First-principles data

With MPB, on r2SCAN+rVV10 with the gap of HSE06, we obtain for trigonal MoAsTe2 (space group P-3m1) a minimum pitch between two waveguides at 1550 nm of 780 nm.
With MPB, on r2SCAN+rVV10 with the gap of HSE06, we obtain for rhombohedral AgAsSe2 (space group R-3) a minimum pitch between two waveguides at 1550 nm of 1044 nm.
Calculations on orthorhombic Zn4Sb2Te3 (space group P222_1) with MPB, on r2SCAN+rVV10 with the gap of HSE06 yield a minimum pitch between two waveguides at 1550 nm of 1164 nm.
With MPB, on r2SCAN with the gap of HSE06, we obtain for tetragonal AgAlSi2P4 (space group I-42m) a minimum pitch between two waveguides at 1550 nm of 1105 nm.
With MPB, on r2SCAN+rVV10 with the gap of HSE06, we obtain for monoclinic TlAsSe2 (space group Cc) a minimum pitch between two waveguides at 1550 nm of 988 nm.
With MPB, on r2SCAN+rVV10 with the gap of HSE06, we obtain for trigonal MgMo2N4H2 (space group P-3m1) a minimum pitch between two waveguides at 1550 nm of 1017 nm.
With MPB, on r2SCAN with the gap of HSE06, we obtain for tetragonal CuGaGeSiP4 (space group I-4) a minimum pitch between two waveguides at 1550 nm of 1039 nm.
Calculations on trigonal HgW2Se4 (space group P-3m1) with MPB, on r2SCAN+rVV10 with the gap of HSE06 yield a minimum pitch between two waveguides at 1550 nm of 772 nm.
Calculations on hexagonal BeMoN2 (space group P6_3mc) with MPB, on r2SCAN+rVV10 with the gap of HSE06 yield a minimum pitch between two waveguides at 1550 nm of 953 nm.
Calculations on GaRe2Se5 (space group P-1) (gap: HSE06, wavelength: 1550, height: 310) with MPB, on r2SCAN+rVV10 with the gap of HSE06 yield a minimum pitch between two waveguides at 1550 nm of 987 nm.
Calculations on CuGa2AsS2 (space group I-4m2) with MPB, on r2SCAN with the gap of HSE06 yield a minimum pitch between two waveguides at 1550 nm of 1287 nm.
Calculations on rhombohedral Cd2GeTe2Se (space group R3m) with MPB, on r2SCAN+rVV10 with the gap of HSE06 yield a minimum pitch between two waveguides at 1550 nm of 980 nm.
Calculations on monoclinic SnGe7B24 (space group Cm) with MPB, on r2SCAN with the gap of HSE06 yield a minimum pitch between two waveguides at 1550 nm of 1031 nm.
With MPB, on r2SCAN with the gap of HSE06, we obtain for Ag2Ge2Sb2Se5S (space group P21) a minimum pitch between two waveguides at 1550 nm of 922 nm.